DFT results

Within r2SCAN+rVV10, acetylacetone (enol) adsorbed on α-cristobalite SiO2(101) with 4.9 F per nm² (not dissociated, surface concentration 0.61E14 cm-2) is found to have an energy cost of deforming the surface to its adsorbed geometry of 0.03 eV, a distortion energy of the adsorbate, E_dist,ads of 0.01 eV, an E_int between the deformed adsorbate and surface of -0.61 eV and a dispersion component of the adsorption energy from the nonlocal correlation functional of -0.29 eV.
NEt3 adsorbed on 4H-SiC(0001), with one OH on each top Si atom (coverage 1.02 per nm², intact) was studied in r2SCAN+rVV10 (remark: an idealized termination), where its energy cost of deforming the surface to its adsorbed geometry equals 0.25 eV, its distortion energy of the adsorbate, E_dist,ads equals 0.08 eV, its E_int between the deformed adsorbate and surface equals -0.94 eV and its dispersion component of the adsorption energy from the nonlocal correlation functional equals -0.43 eV.
NF3 adsorbed on β-Si3N4(0001) with 6.0 NH2 and 6.0 NH per nm² (coverage 0.67 per nm², intact) was studied in r2SCAN+rVV10, where its energy cost of deforming the surface to its adsorbed geometry equals 0.00 eV, its distortion energy of the adsorbate, E_dist,ads equals 0.01 eV, its E_int between the deformed adsorbate and surface equals -0.32 eV, its dispersion component of the adsorption energy from the nonlocal correlation functional equals -0.18 eV, its ΔZPVE upon adsorption equals 0.02 eV and its highest harmonic vibrational frequency of the adsorbate equals 1006 cm⁻¹.
adsorbed TiI₄ on the hydroxylated (1̄11) surface of monoclinic HfO₂, with 2.3 terminal and 2.3 bridging OH groups per nm² (not dissociated, surface concentration 0.76E14 cm-2) was studied in r2SCAN+rVV10 (remark: a bond of the surface opens), where its energy cost of deforming the surface to its adsorbed geometry equals 2.82 eV, its distortion energy of the adsorbate, E_dist,ads equals 2.39 eV, its E_int between the deformed adsorbate and surface equals -7.75 eV, its dispersion component of the adsorption energy from the nonlocal correlation functional equals -0.83 eV, its ΔZPVE upon adsorption equals 0.02 eV and its highest harmonic vibrational frequency of the adsorbate equals 793 cm⁻¹.
HfCl4 adsorbed on bare Ni(100) (coverage 1.04 per nm², intact) was studied in r2SCAN+rVV10, where its energy cost of deforming the surface to its adsorbed geometry equals 0.53 eV, its distortion energy of the adsorbate, E_dist,ads equals 2.89 eV, its E_int between the deformed adsorbate and surface equals -6.45 eV, its dispersion component of the adsorption energy from the nonlocal correlation functional equals -0.76 eV, its ΔZPVE upon adsorption equals 0.02 eV and its highest harmonic vibrational frequency of the adsorbate equals 305 cm⁻¹.
Within r2SCAN+rVV10, atomic O adsorbed on Ir(111), with a quarter layer of O in fcc hollows (2×2) (areal density of adsorbates: 0.98 nm⁻²) is found to have an energy cost of deforming the surface to its adsorbed geometry of 0.18 eV, an E_int between the deformed adsorbate and surface of -4.69 eV, a dispersion component of the adsorption energy from the nonlocal correlation functional of -0.13 eV, a ΔZPVE upon adsorption of 0.08 eV and a highest harmonic vibrational frequency of the adsorbate of 533 cm⁻¹.
Cu(100) with adsorbed HCl and no other surface species or termination layer (not dissociated, surface concentration 0.99E14 cm-2) was studied in r2SCAN+rVV10 (remark: at best metastable, as a reacted form is lower in r2SCAN+rVV10), where its energy cost of deforming the surface to its adsorbed geometry equals 0.01 eV, its distortion energy of the adsorbate, E_dist,ads equals 0.01 eV, its E_int between the deformed adsorbate and surface equals -0.32 eV, its dispersion component of the adsorption energy from the nonlocal correlation functional equals -0.14 eV, its ΔZPVE upon adsorption equals 0.01 eV and its highest harmonic vibrational frequency of the adsorbate equals 2653 cm⁻¹.
Within r2SCAN+rVV10, SiH2(NHtBu)2 adsorbed on bare InP(110) (not dissociated, surface concentration 0.68E14 cm-2) is found to have an energy cost of deforming the surface to its adsorbed geometry of 0.25 eV, a distortion energy of the adsorbate, E_dist,ads of 0.36 eV, an E_int between the deformed adsorbate and surface of -1.94 eV and a dispersion component of the adsorption energy from the nonlocal correlation functional of -0.61 eV.
adsorbed F₂ on a fluorinated α-Al₂O₃ (0001) surface carrying 15.3 bridging F atoms per nm² (not dissociated, surface concentration 0.73E14 cm-2) was studied in r2SCAN+rVV10, where its energy cost of deforming the surface to its adsorbed geometry equals 0.00 eV, its distortion energy of the adsorbate, E_dist,ads equals 0.00 eV, its E_int between the deformed adsorbate and surface equals -0.12 eV, its dispersion component of the adsorption energy from the nonlocal correlation functional equals -0.08 eV, its ΔZPVE upon adsorption equals 0.02 eV and its highest harmonic vibrational frequency of the adsorbate equals 1045 cm⁻¹.
InMe3 adsorbed on bare Si(100), with buckled dimers (p(2×2)) (not dissociated, surface concentration 0.85E14 cm-2) was studied in r2SCAN+rVV10 (remark: at best metastable, as a reacted form is lower in r2SCAN+rVV10), where its energy cost of deforming the surface to its adsorbed geometry equals 0.17 eV, its distortion energy of the adsorbate, E_dist,ads equals 0.15 eV, its E_int between the deformed adsorbate and surface equals -1.03 eV and its dispersion component of the adsorption energy from the nonlocal correlation functional equals -0.34 eV.
O₂ on the fluorinated rutile TiO₂(110) surface carrying 5.2 terminal and 5.2 bridging F atoms per nm² (not dissociated, surface concentration 0.87E14 cm-2) was studied in r2SCAN+rVV10 (remark: the surface is metastable, as it has a lower form), where its energy cost of deforming the surface to its adsorbed geometry equals 0.00 eV, its distortion energy of the adsorbate, E_dist,ads equals 0.00 eV, its E_int between the deformed adsorbate and surface equals -0.13 eV, its dispersion component of the adsorption energy from the nonlocal correlation functional equals -0.08 eV, its ΔZPVE upon adsorption equals 0.02 eV and its highest harmonic vibrational frequency of the adsorbate equals 1626 cm⁻¹.
TiCl₄ on C(111):H (diamond, one H per topmost C) (not dissociated, surface concentration 1.14E14 cm-2) was studied in r2SCAN+rVV10 (remark: the gap nearly closes, so it's sensitive to the cell and method), where its energy cost of deforming the surface to its adsorbed geometry equals 0.00 eV, its distortion energy of the adsorbate, E_dist,ads equals 0.01 eV, its E_int between the deformed adsorbate and surface equals -0.42 eV, its dispersion component of the adsorption energy from the nonlocal correlation functional equals -0.31 eV, its ΔZPVE upon adsorption equals 0.00 eV and its highest harmonic vibrational frequency of the adsorbate equals 499 cm⁻¹.
H₂ on Si₀.₅Ge₀.₅(100) whose Si–Ge dimers carry OH on Si and H on Ge, alternating sides along the row (not dissociated, surface concentration 0.82E14 cm-2) was studied in r2SCAN+rVV10 (remark: one random arrangement of the alloy), where its energy cost of deforming the surface to its adsorbed geometry equals 0.00 eV, its distortion energy of the adsorbate, E_dist,ads equals 0.00 eV, its E_int between the deformed adsorbate and surface equals -0.07 eV, its dispersion component of the adsorption energy from the nonlocal correlation functional equals -0.05 eV, its ΔZPVE upon adsorption equals 0.07 eV and its highest harmonic vibrational frequency of the adsorbate equals 4364 cm⁻¹.
CH₄-adsorbed hydroxylated bixbyite Y₂O₃ (111) surface, 3.1 bridging OH groups/nm² (not dissociated, surface concentration 0.52E14 cm-2) was studied in r2SCAN+rVV10, where its energy cost of deforming the surface to its adsorbed geometry equals 0.00 eV, its distortion energy of the adsorbate, E_dist,ads equals 0.00 eV, its E_int between the deformed adsorbate and surface equals -0.31 eV, its dispersion component of the adsorption energy from the nonlocal correlation functional equals -0.14 eV, its ΔZPVE upon adsorption equals 0.04 eV and its highest harmonic vibrational frequency of the adsorbate equals 3141 cm⁻¹.
atomic H adsorbed on fluorinated monoclinic ZrO2(001), with 7.5 bridging F per nm² (coverage 0.93 per nm²) was studied in r2SCAN+rVV10, where its energy cost of deforming the surface to its adsorbed geometry equals 1.38 eV, its E_int between the deformed adsorbate and surface equals -2.52 eV, its dispersion component of the adsorption energy from the nonlocal correlation functional equals -0.06 eV, its ΔZPVE upon adsorption equals 0.30 eV and its highest harmonic vibrational frequency of the adsorbate equals 3699 cm⁻¹.
Within r2SCAN+rVV10, butanal adsorbed on bare β-Mo2N(001) (not dissociated, surface concentration 0.69E14 cm-2) (remark: the surface is metastable, as it has a lower form) is found to have an energy cost of deforming the surface to its adsorbed geometry of 0.38 eV, a distortion energy of the adsorbate, E_dist,ads of 2.10 eV, an E_int between the deformed adsorbate and surface of -4.89 eV and a dispersion component of the adsorption energy from the nonlocal correlation functional of -0.52 eV.
atomic Cl adsorbed on GaN(0001), with three Cl for every four top Ga atoms (areal density of adsorbates: 0.95 nm⁻²) was studied in r2SCAN+rVV10 (remark: the slab has an unscreened polarization field; at best metastable, as a reacted form is lower in r2SCAN+rVV10), where its energy cost of deforming the surface to its adsorbed geometry equals 1.13 eV, its E_int between the deformed adsorbate and surface equals -2.15 eV, its dispersion component of the adsorption energy from the nonlocal correlation functional equals -0.18 eV, its ΔZPVE upon adsorption equals 0.04 eV and its highest harmonic vibrational frequency of the adsorbate equals 321 cm⁻¹.
Within r2SCAN+rVV10, H2O adsorbed on AlN(10-10), with one NH2 on each top Al and one H on each top N (coverage 1.08 per nm², intact) is found to have an energy cost of deforming the surface to its adsorbed geometry of 0.32 eV, a distortion energy of the adsorbate, E_dist,ads of 0.02 eV, an E_int between the deformed adsorbate and surface of -0.92 eV, a dispersion component of the adsorption energy from the nonlocal correlation functional of -0.11 eV, a ΔZPVE upon adsorption of 0.11 eV and a highest harmonic vibrational frequency of the adsorbate of 3497 cm⁻¹.
TiI₄ adsorbed on Ru(0001) precovered with 1 ML H in fcc hollows (not dissociated, surface concentration 0.99E14 cm-2) was studied in r2SCAN+rVV10, where its energy cost of deforming the surface to its adsorbed geometry equals 0.00 eV, its distortion energy of the adsorbate, E_dist,ads equals 0.00 eV, its E_int between the deformed adsorbate and surface equals -0.72 eV, its dispersion component of the adsorption energy from the nonlocal correlation functional equals -0.58 eV, its ΔZPVE upon adsorption equals 0.00 eV and its highest harmonic vibrational frequency of the adsorbate equals 330 cm⁻¹.
Within r2SCAN+rVV10, SiH3(NMe2) adsorbed on bare bixbyite In2O3(111) (not dissociated, surface concentration 0.56E14 cm-2) (remark: partly dissociated, with a bond stretched by over 18%; at best metastable, as a reacted form is lower in r2SCAN+rVV10) is found to have an energy cost of deforming the surface to its adsorbed geometry of 0.78 eV, a distortion energy of the adsorbate, E_dist,ads of 2.80 eV, an E_int between the deformed adsorbate and surface of -5.16 eV and a dispersion component of the adsorption energy from the nonlocal correlation functional of -0.49 eV.
Within r2SCAN+rVV10, WF₆ adsorbate on a clean CoSi₂(111) substrate ending in a Si/Co/Si trilayer (not dissociated, surface concentration 0.91E14 cm-2) (remark: at best metastable, as a reacted form is lower in r2SCAN+rVV10) is found to have an energy cost of deforming the surface to its adsorbed geometry of 0.00 eV, a distortion energy of the adsorbate, E_dist,ads of 0.01 eV, an E_int between the deformed adsorbate and surface of -0.31 eV and a dispersion component of the adsorption energy from the nonlocal correlation functional of -0.22 eV.
Ga(NMe2)3 adsorbed on amorphous InGaZnO4 with 6.9 OH per nm² (not dissociated, surface concentration 0.86E14 cm-2) was studied in r2SCAN+rVV10 (remark: one small patch, and a learned potential made the glass; the surface is metastable, as it has a lower form; a bond of the surface opens), where its energy cost of deforming the surface to its adsorbed geometry equals 2.26 eV, its distortion energy of the adsorbate, E_dist,ads equals 1.62 eV, its E_int between the deformed adsorbate and surface equals -6.78 eV and its dispersion component of the adsorption energy from the nonlocal correlation functional equals -0.66 eV.
Within r2SCAN+rVV10, Cl2 adsorbed on hydroxylated hexagonal La2O3(0001), with 10.0 OH per nm² (coverage 0.83 per nm², intact) (remark: one of several forms of this termination; the surface is metastable, as it has a lower form; at best metastable, as a reacted form is lower in r2SCAN+rVV10; a bond of the surface opens) is found to have an energy cost of deforming the surface to its adsorbed geometry of 0.55 eV, a distortion energy of the adsorbate, E_dist,ads of 0.49 eV, an E_int between the deformed adsorbate and surface of -1.91 eV, a dispersion component of the adsorption energy from the nonlocal correlation functional of -0.18 eV, a ΔZPVE upon adsorption of 0.03 eV and a highest harmonic vibrational frequency of the adsorbate of 313 cm⁻¹.
C₂H₆ adsorbed on hydroxylated wurtzite ZnO(101̄0), with 3.0 terminal OH, 3.0 bridging OH and 3.0 H₂O per nm² (not dissociated, surface concentration 0.75E14 cm-2) was studied in r2SCAN+rVV10, where its energy cost of deforming the surface to its adsorbed geometry equals 0.00 eV, its distortion energy of the adsorbate, E_dist,ads equals 0.00 eV, its E_int between the deformed adsorbate and surface equals -0.30 eV and its dispersion component of the adsorption energy from the nonlocal correlation functional equals -0.20 eV.